With HISS, we obtain for interstitial H near the a-ZrO2/a-Al2O3 interface (4.2 Å from interface 2 in a-ZrO2, bonded to 1 O for q = +1 and to 2 Zr for q = -2) (remark: one site in one model; a metastable level in HSE06; the H stays a proton, with its electrons on the stack's own atoms; the same calculation in HSE06 missed its lab check) an ε(0/-1) − E_VBM, a-ZrO2 of 3.01 eV.
Calculations on oxygen vacancy near the a-ZrO2/a-SiO2 interface (3.0 Å from interface 2 in a-ZrO2, coordinated by 4 Zr) with TASK (remark: one site in one model; the glass itself may hold the carrier; a lower structure may be missing; the same calculation in HSE06 missed its lab check) yield an ε(+2/0) − E_VBM, a-ZrO2 of 4.35 eV.